DFT results

According to DD-RSH-CAM, an oxygen monovacancy in BaHfP2O8 (C2/m) (4i site at (0.31, 0, 0.9)) (remark: further charges may be stable) has an E(0/2+) - E_VBM of 4.84 eV and an E_CBM - E(0/2+) of 4.50 eV.
According to r²SCAN+rVV10 shifted to the HSE06 gap, RuAgBrCl6 (P1) has an index of refraction n for 589 nm light of 1.36.
At the r2SCAN level, Sn4AuNi3La2 (P-4m2) shows an absolute value of the nuclear quadrupole coupling constant of gold of 84.1 MHz and a position of the highest-frequency peak in the gold NQR spectrum of 42.1 MHz.
According to HSE06 + spin-orbit coupling, AgPdRhO4 (Imma) has a carrier concentration n = p in the undoped material at 900 K of 2.8e+17 per cm³.
When Rb (Im-3m) is measured, the shear modulus is 0.91 GPa (bcc, 298 K), the Young's modulus is 2.35 GPa (bcc, 300 K, annealed), the Poisson's ratio is 0.292 (bcc), the C11 is 2.96 GPa (single crystal, 298 K) and the C12 is 2.44 GPa (bcc). According to HSE06+D3, Rb (Im-3m) has an aggregate shear modulus of 1.13 GPa, an E_iso of 3.04 GPa, an isotropic Poisson ratio ν of 0.344, a c11 of 3.7 GPa, a c12 of 3.0 GPa and a c13 of 3.0 GPa.
According to r2SCAN, CoI2O6 (P2_1) has a Co a-axis RMS displacement at 298 K of 0.084 Å, an rms displacement of Co along the b axis at 298 K of 0.115 Å, an rms displacement of Co along c at 298 K of 0.084 Å, an I a-axis RMS displacement at 298 K of 0.086 Å, an rms displacement of I along the b axis at 298 K of 0.091 Å and an rms displacement of I along c at 298 K of 0.086 Å.
According to r²SCAN with HSE06 band edges, a niobium substitutional on tungsten in WMgSr2O6 (I4/m) (Δμ at the growth limit of lowest defect ΔHf) has a defect formation energy of the 0 charge state for EF at the valence band edge of 1.19 eV and a defect formation energy of the -1 charge state for EF at the valence band edge of 2.22 eV.
At the r2SCAN level, Pt2NiMo (Pmmm) shows an electric field gradient asymmetry η at the molybdenum nucleus of 0.66.
At the r²SCAN+rVV10 level, 197Au Mössbauer spectroscopy of AuBi2F12 (P-1) shows an Au quadrupole splitting of -2.57 mm/s, a gold electric field gradient (Vzz) of -24.1 ×10²¹ V/m² and an electric field gradient asymmetry η at the gold nucleus of 0.14.
At the r2SCAN level, InIr2RhB (P4/mmm) shows a boron electric field gradient (Vzz) of 0.35 ×10²¹ V/m².
At the HSE06 level, cobalt at an interstitial site in non-crystalline O-Zn-Sn (20 at.% Zn and 20 at.% Sn, balance O) (remark: this method failed its lab check; a learned potential made the glass) shows a standard deviation of the (+3/+2) charge transition level above the VBM across sites of 0.14 eV.
At the r²SCAN+rVV10 shifted to the HSE06 gap level, Ba2SiP2 (P2_1/c) shows an α_dir(589 nm) of 16 per μm and a maximum theoretical PV efficiency for a 0.5-micrometer-thick absorber (direct absorption only) of 19.2 %.
According to r²SCAN+rVV10, Ta6LuCl18 (R-3) has a total magnetic moment per atom of 0.00 Bohr magnetons per atom.
At the HSE06 + spin-orbit coupling level, holes in NaHgPO4 (Cmcm) shows a S (300 K, doping 1e+18 cm⁻³) of 681 μV K⁻¹, a S (300 K, doping 1e+19 cm⁻³) of 483 μV K⁻¹, a S (300 K, doping 1e+20 cm⁻³) of 292 μV K⁻¹ and a S (300 K, doping 1e+21 cm⁻³) of 129 μV K⁻¹.
According to r2SCAN, the 197Au Mössbauer spectrum of SrMg2Au2Ga2 (R-3m) has an Au quadrupole splitting of 1.81 mm/s, a gold electric field gradient (Vzz) of 17.1 ×10²¹ V/m² and an electric field gradient asymmetry η at the gold nucleus of 0.00.
According to r2SCAN, Sc2MnIr3Si4 (P-4m2) has an absolute value of the nuclear quadrupole coupling constant of manganese of 13.9 MHz and a position of the highest-frequency peak in the manganese NQR spectrum of 4.13 MHz.